bare W(110), bis(acetylacetonato)dioxomolybdenum adsorbed on a full inhibitor layer of bis(dimethylamino)dimethylsilane (bound by SiMe2(NMe2)2 → SiC4H12N* + C2H6N*; 1.3 per nm²), less one molecule per cell,, 1.48 nm² cell
functional: rev-vdW-DF2//r2SCAN+rVV10
remark: not checked against measurements
adsorption energy for molecular (undissociated) adsorption, negative if favourable: -5.27 eV

clean molybdenum (110) surface, MoCl5 adsorbed on a full inhibitor layer of octylphosphonic acid (bound by OctPO3H2 → PC8H18O3* + ½ H2; 5.9 per nm²), less one molecule per cell,, 1.54 nm² cell
functional: optB88-vdW//r2SCAN+rVV10
remark: not checked against measurements; the adsorbed precursor is ionized, so this holds only at about one per cell; the reference layer relaxed to a lower form
adsorption energy for molecular (undissociated) adsorption, negative if favourable: -1.65 eV

hydroxylated ZrO$_{2}$($\bar{1}$11) in the monoclinic phase, with 4.5 bridging OH/nm², (2,4-dimethylpentadienyl)(ethylcyclopentadienyl)ruthenium adsorbed, 1.33 nm² cell
functional: HSE06-D3(BJ)//r2SCAN+rVV10
remark: not checked against measurements
adsorption energy for molecular (undissociated) adsorption, negative if favourable: -1.25 eV

clean ruthenium (0001) surface, tris(acetylacetonato)ruthenium adsorbed, 1.57 nm² cell
functional: RPBE//r2SCAN+rVV10
remark: not checked against measurements; crowded by its periodic images; the adsorbed molecule has a nearly broken bond
adsorption energy for molecular (undissociated) adsorption, negative if favourable: 0.67 eV

a-HfO$_{2}$ (6.7 OH/nm²), MoO2Cl2 adsorbed on a full inhibitor layer of bis(dimethylamino)dimethylsilane (bound by SiMe2(NMe2)2 + H* → SiC4H12N* + C2H7N; 1.7 per nm²), less one molecule per cell,, 1.19 nm² cell
functional: optB88-vdW//r2SCAN+rVV10
remark: not checked against measurements; includes a rearrangement of the surface; one patch of a glass that a learned potential made
adsorption energy for molecular (undissociated) adsorption, negative if favourable: -1.50 eV

bare TiN(100), H2 adsorbed on a full inhibitor layer of methanethiol (bound by MeSH → CH3S* + ½ H2; 6.2 per nm²), 1.78 nm² cell
functional: optB88-vdW//r2SCAN+rVV10
remark: r2SCAN+rVV10 missed its lab check on layers' densities and losses
adsorption energy for molecular (undissociated) adsorption, negative if favourable: -0.08 eV

Si(100)-(2×1), with one NH2 and one H on each dimer, and every NH2 on the same side of the row, tricarbonyl(trimethylenemethane)ruthenium adsorbed, 1.18 nm² cell
functional: optB88-vdW//r2SCAN+rVV10
remark: not checked against measurements
adsorption energy for molecular (undissociated) adsorption, negative if favourable: -0.63 eV

amorphous RuO$_{2}$ film on Ru(0001) bearing 3.8 OH/nm² (model of the native oxide on Ru), MoCl5 adsorbed on a full inhibitor layer of aniline (bound by aniline + OH* → C6H6N* + H2O; 3.8 per nm²), less one molecule per cell,, 1.57 nm² cell
functional: rev-vdW-DF2//r2SCAN+rVV10
remark: not checked against measurements; its electronic state is in doubt; one patch of a glass that a learned potential made
adsorption energy for molecular (undissociated) adsorption, negative if favourable: -1.11 eV

amorphous MoO$_{3}$ with 4.1 OH/nm² (model of the native oxide on Mo), bis(ethylcyclopentadienyl)ruthenium adsorbed on a full inhibitor layer of butanethiol (bound by BuSH + OH* → C4H9S* + H2O; 4.1 per nm²), 1.46 nm² cell
functional: rev-vdW-DF2//r2SCAN+rVV10
remark: not checked against measurements; one patch of a glass that a learned potential made
adsorption energy for molecular (undissociated) adsorption, negative if favourable: -0.83 eV

amorphous SiO2 with 4.1 OH per nm², carrying the product of O-H* + Ru(acac)2(CO)2 → O-Ru(acac)(CO)2* + Hacac, H2 adsorbed, 1.45 nm² cell
functional: HSE06-D3(BJ)//r2SCAN+rVV10
remark: not checked against measurements; one patch of a glass that a learned potential made; the precursor's own reaction is doubtful; the slab has a lower form
adsorption energy for molecular (undissociated) adsorption, negative if favourable: -0.69 eV

bare Cu(111), (1-ethyl-1,4-cyclohexadiene)(ethylbenzene)ruthenium adsorbed on a full inhibitor layer of aniline (bound by aniline → C6H6N* + ½ H2; 5.4 per nm²), 1.48 nm² cell
functional: optB88-vdW//r2SCAN+rVV10
remark: not checked against measurements
adsorption energy for molecular (undissociated) adsorption, negative if favourable: -0.92 eV

W native oxide, modeled as a-WO$_{3}$ with 4.1 OH/nm², MoCl5 adsorbed on a full inhibitor layer of acetic acid (bound by AcOH + OH* → C2H3O2* + H2O; 3.4 per nm²), 1.46 nm² cell
functional: HSE06-D3(BJ)//r2SCAN+rVV10
remark: not checked against measurements; one patch of a glass that a learned potential made
adsorption energy for molecular (undissociated) adsorption, negative if favourable: -1.31 eV

amorphous TiO$_{2}$ with adsorbed O-MoO$_{2}$(acac)* (OH density 4.1 per nm²) from the reaction of MoO$_{2}$(acac)2 with O-H* that releases acetylacetone, H2 adsorbed, 1.46 nm² cell
functional: rev-vdW-DF2//r2SCAN+rVV10
remark: not checked against measurements; one patch of a glass that a learned potential made; the precursor's own reaction is doubtful
adsorption energy for molecular (undissociated) adsorption, negative if favourable: -0.09 eV

amorphous Si3N4 with 4.3 NH2 and 4.3 NH per nm², tetrakis(dimethylamido)hafnium adsorbed on a full inhibitor layer of (3-aminopropyl)triethoxysilane (bound by APTES → SiC9H22NO3* + H*; 1.7 per nm²), less one molecule per cell,, 1.16 nm² cell
functional: optB88-vdW//r2SCAN+rVV10
remark: not checked against measurements; one patch of a glass that a learned potential made; the slab has a lower form
adsorption energy for molecular (undissociated) adsorption, negative if favourable: -1.21 eV

product state of O-H* + Ru(EtCp)(dmpd) → O-Ru(EtCp)* + Hdmpd on a-Al$_{2}$O$_{3}$ at 7.2 OH nm⁻², H2 adsorbed, 1.11 nm² cell
functional: ωB97M-V//r2SCAN+rVV10
remark: not checked against measurements; a bond of the adsorbed molecule is much longer than in the gas; one patch of a glass that a learned potential made; the slab has a lower form
adsorption energy for molecular (undissociated) adsorption, negative if favourable: -0.21 eV

clean rhodium (111) surface, tetrakis(dimethylamido)hafnium adsorbed on a full inhibitor layer of (dimethylamino)trimethylsilane (bound by SiMe3(NMe2) → SiC5H14N* + ½ H2; 2.0 per nm²), less one molecule per cell,, 0.99 nm² cell
functional: r2SCAN+rVV10
remark: not checked against measurements; r2SCAN+rVV10's magnetism here may be an artefact
adsorption energy for molecular (undissociated) adsorption, negative if favourable: -1.27 eV